r2SCAN+rVV10 predicts that C6H4O2NI (space group P21, no. 4) has an I NQCC (absolute value) of 1811 MHz and a position of the highest-frequency peak in the iodine NQR spectrum of 543 MHz.
r²SCAN predicts that LiTlSrO3 (lithium thallium strontium oxide) (space group P21/m, no. 11) has a nearest-neighbour bond length d(Li–O) of 1.88 Å, a nearest-neighbour bond length d(Tl–O) of 2.21 Å and a nearest-neighbour bond length d(Sr–O) of 2.54 Å.
r²SCAN predicts that the Ba-Sc-Pt-Ga compound Ba2ScPt4Ga3 (space group P-4m2, no. 115) has an unscreened plasma frequency of 3.62 eV, a root mean square (RMS) electron velocity on the Fermi surface of 4.36 ×10⁵ m/s, a λ × ρ0 of 18.0 ×10⁻¹⁶ Ω m², a lowest Drude plasma frequency of 1.98 eV, a maximum plasma frequency of 4.21 eV and a ρ0λ along the best axis of 13.7 ×10⁻¹⁶ Ω m².
r²SCAN gives the Ta-Nb-Au compound TaNbAu (space group P21/m, no. 11) a CIE L* of 80, an a* coordinate in CIELAB color space of 1, a b* (CIELAB color) of 3 and a C*ab of 3.